DFT results

With r2SCAN meta-GGA, we obtain for HfZr2Pd5 (Pbam) an unscreened Drude plasma frequency ħω_p of 3.09 eV, a lowest of the three principal unscreened plasma energies of 2.80 eV, a lowest plasmon energy ħω_pl of 11.49 eV, a plasmonic FOM (−Re ε/Im ε) at 633 nm of 0.01, a solar absorptance at zero transmittance of 45 % and a daylight transmittance of a 10 nm film of 31 %. With r2SCAN meta-GGA, we obtain for hexagonal Hf$_3$Nb$_2$Sn$_3$ intermetallic (P6$_3$/mcm, hexagonal) an unscreened Drude plasma frequency ħω_p of 2.50 eV, a lowest of the three principal unscreened plasma energies of 2.03 eV, a lowest plasmon energy ħω_pl of 17.04 eV, a solar absorptance at zero transmittance of 47 %, a daylight transmittance of a 10 nm film of 23 % and a spectral width of the indefinite-permittivity range of 0.00 eV.